Computed values

1. unsupported (-101) nanosheet comprising 8 cationic layers of m-Hf0.5Zr0.5O2 (P21/c), Hf and Zr in alternate planes, with 4 H2O taken up on each face per 35 Å² cell: one-shot HSE06 on r²SCAN+rVV10 orbitals and geometries (remark: not checked against measurements) relative energy ΔE taking the bulk m-phase (P21/c) and isolated H2O at 0 K as zero -122.3 meV per cation
2. a free-standing (101) film of 8 cation layers cut from non-polar orthorhombic (Pbcn) ZrO2, indexed on a 5.0 × 5.6 × 5.2 Å cell, with 2 H2O taken up on each face per 41 Å² cell: r²SCAN+rVV10 (remark: not checked against measurements; the Pbcn crystal isn't quite a minimum; it may have no barrier to the lower form; only metastable) relative energy ΔE taking the bulk m-phase (P21/c) and isolated H2O at 0 K as zero 230.3 meV per cation, ΔE above the lowest-energy configuration found for the same film 42 meV per cation
3. a free-standing (100) film of 6 cation layers cut from monoclinic (P21/c) HfO2, with 2 H2O taken up on each face per 27 Å² cell: PBEsol on r²SCAN+rVV10 geometries (remark: not checked against measurements) relative energy ΔE taking the bulk m-phase (P21/c) and isolated H2O at 0 K as zero -64.4 meV per cation